Calculated properties

According to AMSET without the carriers' screening of phonons (r2SCAN's bands fitted to HSE06's, with spin-orbit coupling), Ag3TaTe4 (No. 215) (temperature: 900, bands: hse06, carriers: electrons, doping: 19) has a Seebeck coefficient with 10¹⁹ electrons per cm³ at 900 K by AMSET of -539 μV/K, a peak power factor with electrons at 900 K by AMSET of 11.5 μW/(cm K²), a peak power factor with electrons at 900 K by AMSET along the best axis of 11.5 μW/(cm K²), a ratio of the best axis's peak power factor with electrons at 900 K by AMSET to the worst axis's at that doping of 1.0 and a peak figure of merit with electrons at 900 K for an assumed lattice of 0.85.
At the AMSET without the carriers' screening of phonons (r2SCAN's bands fitted to HSE06's, with spin-orbit coupling) level, CsCu3O2 (P-3m1) (temperature: 900, bands: hse06, carriers: electrons, doping: 19) shows a Seebeck coefficient with 10¹⁹ electrons per cm³ at 900 K by AMSET of -548 μV/K, a peak power factor with electrons at 900 K by AMSET of 7.4 μW/(cm K²), a peak power factor with electrons at 900 K by AMSET along the best axis of 8.1 μW/(cm K²), a ratio of the best axis's peak power factor with electrons at 900 K by AMSET to the worst axis's at that doping of 1.1 and a peak figure of merit with electrons at 900 K for an assumed lattice of 0.51.
At the AMSET, without screening, in r2SCAN with spin-orbit coupling level, MgZnAsI (No. 164) (temperature: 900, carriers: electrons, doping: 19) shows a Seebeck coefficient with 10¹⁹ electrons per cm³ at 900 K by AMSET of -488 μV/K.
At the AMSET without the carriers' screening of phonons (r2SCAN's bands fitted to HSE06's, with spin-orbit coupling) level, Au3NbTe4 (No. 215) (temperature: 900, bands: hse06, carriers: electrons, doping: 19) shows a Seebeck coefficient with 10¹⁹ electrons per cm³ at 900 K by AMSET of -626 μV/K, a peak power factor with electrons at 900 K by AMSET of 26.9 μW/(cm K²), a peak power factor with electrons at 900 K by AMSET along the best axis of 26.9 μW/(cm K²), a ratio of the best axis's peak power factor with electrons at 900 K by AMSET to the worst axis's at that doping of 1.0 and a peak figure of merit with electrons at 900 K for an assumed lattice of 1.64.
According to AMSET without the carriers' screening of phonons (r2SCAN's bands fitted to HSE06's, with spin-orbit coupling), ThAl4C4 (No. 87) (temperature: 900, bands: hse06, carriers: electrons, doping: 19) has a Seebeck coefficient with 10¹⁹ electrons per cm³ at 900 K by AMSET of -155 μV/K, a peak power factor with electrons at 900 K by AMSET of 11.1 μW/(cm K²), a peak power factor with electrons at 900 K by AMSET along the best axis of 21.9 μW/(cm K²), a ratio of the best axis's peak power factor with electrons at 900 K by AMSET to the worst axis's at that doping of 3.8 and a peak figure of merit with electrons at 900 K for an assumed lattice of 0.63.
At the AMSET without the carriers' screening of phonons (r2SCAN's bands fitted to HSE06's, with spin-orbit coupling) level, OsSi2 (No. 64) (temperature: 900, bands: hse06, carriers: electrons, doping: 19) shows a Seebeck coefficient with 10¹⁹ electrons per cm³ at 900 K by AMSET of -369 μV/K, a peak power factor with electrons at 900 K by AMSET of 18.5 μW/(cm K²), a peak power factor with electrons at 900 K by AMSET along the best axis of 29.1 μW/(cm K²), a ratio of the best axis's peak power factor with electrons at 900 K by AMSET to the worst axis's at that doping of 2.7 and a peak figure of merit with electrons at 900 K for an assumed lattice of 0.96.
According to AMSET without the carriers' screening of phonons (r2SCAN's bands fitted to HSE06's, with spin-orbit coupling), Nb2Co2InBi (No. 122) (temperature: 900, bands: hse06, carriers: electrons, doping: 19) has a Seebeck coefficient with 10¹⁹ electrons per cm³ at 900 K by AMSET of -527 μV/K, a peak power factor with electrons at 900 K by AMSET of 56.8 μW/(cm K²), a peak power factor with electrons at 900 K by AMSET along the best axis of 68.5 μW/(cm K²), a ratio of the best axis's peak power factor with electrons at 900 K by AMSET to the worst axis's at that doping of 2.0 and a peak figure of merit with electrons at 900 K for an assumed lattice of 2.00.
According to AMSET without the carriers' screening of phonons (r2SCAN's bands fitted to HSE06's, with spin-orbit coupling), Hg3Zn4Se7 (No. 173) (temperature: 900, bands: hse06, carriers: electrons, doping: 19) has a Seebeck coefficient with 10¹⁹ electrons per cm³ at 900 K by AMSET of -164 μV/K, a peak power factor with electrons at 900 K by AMSET of 4.3 μW/(cm K²), a peak power factor with electrons at 900 K by AMSET along the best axis of 4.7 μW/(cm K²), a ratio of the best axis's peak power factor with electrons at 900 K by AMSET to the worst axis's at that doping of 1.2 and a peak figure of merit with electrons at 900 K for an assumed lattice of 0.30.